formula, system, method, remark, reactive adsorption energy from the gas (negative if exothermic) [eV]
ClF3 on the bare In0.5Ga0.5As(110) surface, "coverage 0.69 per nm², reacted: split into Cl (on As and In), F (on Ga), F (on In) and F (on Ga and In), 3 Cl-F bonds opened", RPBE-D3//r2SCAN+rVV10, the same calculation in r2SCAN+rVV10 missed its lab check; the alloy is an ordered stand-in; other products may be lower, -7.94
AlEt3 adsorbed on bare β-Si3N4(0001), "coverage 0.67 per nm², reacted: split into Al (on N) and 3 × C2H5 (on Si), 3 Al-C bonds opened", ωB97M-V//r2SCAN+rVV10, "not checked against measurements; counts from the monomer, though the vapour can be largely dimers; the surface is metastable, as it has a lower form; other products may be lower", -8.62
HI/m-HfO2(-111) (clean surface), "coverage 0.76 per nm², reacted: split into I (on Hf) and H (on O), 1 I-H bond opened", rev-vdW-DF2//r2SCAN+rVV10, not checked against measurements; other products may be lower, -1.93
"Sn(NMe2)4 adsorbed on Ge(100)-(2×1), with one H on each dimer atom", "coverage 0.78 per nm², reacted: SnC8H25N4 (with H from the surface, on Ge)", rev-vdW-DF2//r2SCAN+rVV10, not checked against measurements; other products may be lower, -1.41
HCOOH on the bare GaN(10-10) surface, "coverage 1.01 per nm², reacted: split into CHO2 (on Ga) and H (on N), 1 O-H bond opened", r2SCAN+rVV10, not checked against measurements; other products may be lower, -3.30
"SiHCl3 adsorbed on fluorinated bixbyite Y2O3(111), with 3.1 bridging F per nm²", "coverage 0.52 per nm², reacted: split into SiHCl2 (on O and Y) and Cl (on Y), 1 Si-Cl bond opened", r2SCAN+rVV10, not checked against measurements; other products may be lower, -3.20